Computed values

An O atom (bonded to 3 Ga and 1 Zn; to 3 Ga without the defect; 3.91 Å from the defect) at an O vacancy (charge +2; the missing O was bonded to 1 Ga and 3 Zn; nearest metals Ga at 2.1 Å, Zn at 2.4 Å, Zn at 2.4 Å, Zn at 2.6 Å and Zn at 2.9 Å) in amorphous In-Ga-Zn oxide (In:Ga:Zn = 1:3:6) was studied in HSE06 on r2SCAN geometries (remark: such values missed their lab check; a learned potential made the glass; includes a lasting rearrangement of the glass), where its quadrupole coupling C_Q of ¹⁷O equals 3.06 MHz.
H at the Ir(111)/TiN(111) coincidence interface with N-terminated TiN (interfacial solute density of one atom per 1.02 nm², 16:13 surface cells in coincidence at 13.9°, TiN side strained by 0.8% and 0.8%) was studied in r2SCAN (remark: not checked against measurements; an idealized interface, with no sites tried inside the TiN), where its free-surface segregation energy from an interstitial site in bulk Ir (negative if bound) (solute on the TiN fracture surface) equals -2.29 eV.
Within ωB97M-V//ωB97X-D3(BJ), the gas-phase dissociative electron attachment e⁻ + B(CH2SiMe3)Cl2 → B(CH2SiMe3)Cl⁻ + Cl (remark: not checked against measurements) is found to have a thermochemical threshold energy at 0 K of 4.57 eV.
Within HSE06, a vacancy of O next to interstitial H in HfSiO4 (I41/amd) (charge -2, spin 1/2, about C1 symmetry) is found to have a net spin on all the H atoms of 0.12 electrons, a net spin on all the Hf atoms of 0.55 electrons, a net spin on all the O atoms of 0.23 electrons and a net spin on all the Si atoms of 0.10 electrons.
the F⁻ + ZrCl⁺ ion-pair channel of gas-phase ZrFCl under electron impact was studied in ωB97M-V//ωB97X-D3(BJ) (remark: not checked against measurements), where its thermochemical threshold energy at 0 K equals 10.02 eV.
P in an interstitial position in cubic diamond (carbon) was studied in HSE06 (remark: a lower state may be missing; this method missed its lab check on levels), where its zero phonon line (electron capture at charge +1) equals 3.72 eV, its relaxation energy (electron capture at charge +1) equals 0.16 eV, its mean phonon energy (electron capture at charge +1) equals 135 meV, its lower bound on the Huang Rhys factor (electron capture at charge +1) equals 1.2, its classical barrier to nonradiative capture (electron capture at charge +1) equals 20.12 eV and its emission peak if radiative (electron capture at charge +1) equals 3.56 eV.
Within r2SCAN ΔSCF on r2SCAN+rVV10 geometries, a surface Ru atom (bonded to H and 9 Ru; level with the adsorbate-free surface's top heavy atom; one of 3 alike) beside the adsorbed product of the step Pt(MeCp)Me3 → C9H15Pt* + H* (Pt(MeCp)Me3 dissociates at a C-H bond of the ring's methyl) on clean Ru(0001) (surface concentration Γ = 0.99 nm⁻²) (remark: its lab check passed, but had no case like this; the product may have lower forms) is found to have a core-level Ru 3d5/2 binding energy (from the Fermi level, calibrated to one measured line) of 279.65 eV, a core-level Ru 3d5/2 binding-energy shift (relative to the substrate's own line) of -0.35 eV, an initial-state part of the Ru 3d5/2 shift (relative to the substrate's own line) of -0.28 eV and a final-state (screening) part of the Ru 3d5/2 shift (relative to the substrate's own line) of -0.07 eV.
Within ωB97M-V//ωB97X-D3(BJ), gaseous CrF5 (name: chromium pentafluoride) is found to have a Cr 3d share of the orbital emptied by vertical ionization of 57 %, a F 2p share of the orbital emptied by vertical ionization of 36 %, a share of the orbital emptied by vertical ionization that lies outside the free atoms' occupied shells of 7 % and a root-mean-square radius of the orbital emptied by vertical ionization of 1.1 Å.
Ga replacing Ti in rutile titania (#136) (charge 0, spin 1/2, about C1 symmetry, nucleus: O with 1 Ga at 2.04 Å and 2 Ti at 2.14 Å, with the most spin) was studied in r2SCAN on HSE06 geometries, where its quadrupole coupling eQVzz/h of ¹⁷O equals -12.0 MHz and its net spin on the atom (in its Voronoi cell) equals 0.790 electrons.
the P21/c monoclinic phase of ZrO2 with Lu dopants at 6.25% of cation sites and charge-neutralizing O vacancies at 1.56% of sites (epitaxially strained to the (111) plane of the polar phase at +2% biaxial strain, in its own lowest-energy orientation, single Zr30Lu2O63 SQS) was studied in LDA (remark: not checked against measurements), where its calculated band gap (counting any defect levels) equals 3.4 eV.
Mo substituting for Al at the Σ3 (112)[1-10] symmetric tilt grain boundary in CsCl-type NiAl (2.49 solute atoms per nm²) was studied in PBEsol + Landauer transport (remark: the same calculation in r2SCAN missed its lab check on pure metals' clean boundaries; may not be converged), where its specific resistance added to the clean boundary's equals 0.568 fΩ m², its specific resistance equals 0.849 fΩ m², its mean electron reflection probability equals 47.1 % and its Landauer conductance per area equals 0.5549 ×10¹⁵ S/m².
gaseous TeCl(NHMe) (name: chloro(methylamido)tellurium) was studied in binary-encounter-Bethe (BEB) theory on Hartree-Fock orbitals with an ωB97M-V threshold (remark: not checked against measurements), where its electron-impact ionization rate coefficient (Maxwellian electrons, kT = 2 eV) equals 6.2e-16 m³/s, its electron-impact ionization rate coefficient (Maxwellian electrons, kT = 3 eV) equals 4e-15 m³/s, its electron-impact ionization rate coefficient (Maxwellian electrons, kT = 5 eV) equals 2.2e-14 m³/s and its electron-impact ionization rate coefficient (Maxwellian electrons, kT = 10 eV) equals 1e-13 m³/s.